Calculated properties

* wurtzite GaN [P63mc], Zn on Ga's site next to interstitial F, charge -1, spin 1/2, about Cs symmetry, nucleus: Ga with 4 N at 1.89 to 1.96 Å, 1.89 Å from the atom with the most spin: HSE06 hybrid DFT quadrupole coupling eQVzz/h of ⁶⁹Ga 18.9 MHz, field-gradient asymmetry η 0.37, net spin on the atom (in its Voronoi cell) -0.003 electrons, net s spin on the atom (in its PAW sphere) -0.006 electrons, net p spin on the atom (in its PAW sphere) -0.010 electrons, net d spin on the atom (in its PAW sphere) 0.011 electrons
* beta-Ga2O3 [C2/m], Sn on Ga's site next to interstitial O, charge 0, spin 1/2, on the Ga site with 6 O at a mean 2.00 Å, about C1 symmetry, nucleus: Ga with 5 O at 1.86 to 2.01 Å, 2.01 Å from the atom with the most spin: DD-PBE0 on HSE06 geometries (remark: this charge is never the stable one) quadrupole coupling eQVzz/h of ⁶⁹Ga 20.1 MHz, net spin on the atom (in its Voronoi cell) -0.010 electrons
* IGZO [P2/m, monoclinic], interstitial N atom, Ga and Zn ordered in rows, charge 0, spin 1/2, about Cs symmetry, nucleus: Ga with 1 N at 1.91 Å and 4 O at 1.93 to 1.94 Å, 1.91 Å from the atom with the most spin: HSE06 hybrid DFT quadrupole coupling eQVzz/h of ⁶⁹Ga -34.9 MHz, field-gradient asymmetry η 0.13, net spin on the atom (in its Voronoi cell) 0.001 electrons, net s spin on the atom (in its PAW sphere) -0.006 electrons, net p spin on the atom (in its PAW sphere) -0.005 electrons, net d spin on the atom (in its PAW sphere) 0.005 electrons